Task: estimate the PET-OMat-S (machine-learned potential) result for orthorhombic SrEuSi2Ge2 [Imm2].
Answer: heat of formation -0.45 eV/atom